Calculated properties

Within optB88-vdW//rev-vdW-DF2, the reaction 1/2 [RhCl(CO)2]2(g) + 1/6 B2H6(g) → Rh(s) + 1/3 BCl3(g) + 2 CO(g) + 1/2 H2(g) (remark: this method missed its lab check, putting depositions too far uphill) is found to have a reaction free energy with each gas at 1 bar (200 °C) of -0.37 eV.

Within RPBE//rev-vdW-DF2, the reaction Al(C2H5)3(g) + 1/3 [CuI]3(g) → Cu(s) + Al(C2H5)2I(g) + 1/2 C2H4(g) + 1/2 C2H6(g) (remark: this method missed its lab check, putting depositions too far uphill) is found to have a reaction free energy with each gas at 1 bar (200 °C) of -1.10 eV, a reaction free energy with each gas at 1 bar (300 °C) of -1.17 eV and a reaction free energy with each gas at 1 bar (400 °C) of -1.23 eV.

Within optB88-vdW//rev-vdW-DF2, the reaction Sc(Me-amd)3(g) + 3/2 [AlH(CH3)2]2(g) → Al3Sc(s) + 3 CH3CHNCH3(g) + 3/2 C2H4(g) + 3 HCN(g) + 3 H2(g) + 3 CH4(g) (Me-amd: N,N'-dimethylacetamidinate) (remark: this method missed its lab check, putting depositions too far uphill) is found to have a reaction free energy with each gas at 1 bar (300 °C) of -0.05 eV.

the reaction RuCp2(g) + 10 HCOOH(g) → Ru(s) + 20 CO(g) + 15 H2(g) was studied in RPBE//rev-vdW-DF2 (remark: this method missed its lab check, putting depositions too far uphill), where its reaction free energy with each gas at 1 bar (200 °C) equals -0.01 eV.